DFT results

orthorhombic Sc3InB4 (space group Pmmm) by r2SCAN+SOC => E_f -0.8 eV/atom
tetragonal Nb5VAl2 (space group I4/mmm) by GGA-PBEsol => E_f -0.1 eV/atom
YAgZnAl2 (space group I4mm) by LDA => E_f -0.4 eV/atom
tetragonal YZnSn2 (space group P4/nmm) by r²SCAN => E_f -0.5 eV/atom
HgSnAs2 (space group I-42d) by LDA => E_f 0.0 eV/atom
orthorhombic Ti2Mo2CN3 (space group Imm2) by r²SCAN => E_f -1.0 eV/atom
tetragonal Ti3Pd5 (space group P4/mmm) by r2SCAN+SOC (remark: doubtful: it includes the strain energy of another functional's geometry) => E_f -0.6 eV/atom
cubic Ba2ScHfO6 (space group Fm-3m) by HSE (remark: doubtful: it includes the strain energy of another functional's geometry) => E_f -3.2 eV/atom
orthorhombic Nb2MnVPt4 (space group Cmmm) by AM05 (remark: doubtful: it includes the strain energy of another functional's geometry) => E_f -0.5 eV/atom
tetragonal Li2RbPS4 (space group I-42m) by HSE (remark: doubtful: it includes the strain energy of another functional's geometry) => E_f -1.0 eV/atom
tetragonal RbKCa2Sb2 (space group P4mm) by HSE (remark: doubtful: it includes the strain energy of another functional's geometry) => E_f -0.9 eV/atom
orthorhombic Ag2HfSe3 (space group Imm2) by GGA-PBEsol => E_f -0.5 eV/atom
cubic ZrHfZn4 (space group F-43m) by HSE => E_f -0.2 eV/atom
cubic VRuFe4 (space group F-43m) by GGA-PBEsol (remark: doubtful) => E_f 0.0 eV/atom
NiPt3Cu8 (space group P-3m1) by BEEF-vdW => E_f -0.1 eV/atom
cubic Cu3Ga (space group Fm-3m) by GGA-PBEsol => E_f -0.1 eV/atom
tetragonal Co2Pt2NiAl (space group P4mm) by r²SCAN => E_f -0.3 eV/atom
hexagonal Au2Cu3In (space group P-62m) by PET-MAD-S 1.6 (machine-learned potential) => E_f 0.0 eV/atom
SrCuIn3 (space group I4mm) by r²SCAN => E_f -0.4 eV/atom
tetragonal HfZr4TiN6 (space group P4mm) by r2SCAN+D3(BJ)-ATM => E_f -2.0 eV/atom
trigonal Mo4S3Se3Te2 (space group P3m1) by r2SCAN+rVV10 => E_f -0.5 eV/atom
Cu4TiS4 (space group I-42m) by HSE => E_f -0.8 eV/atom
orthorhombic Rb2TaNbO6 (space group Imm2) by GGA-PBEsol => E_f -2.6 eV/atom
monoclinic Ga4Te3SSe2 (space group Cm) by revTPSS (remark: doubtful: it includes the strain energy of another functional's geometry) => E_f -0.4 eV/atom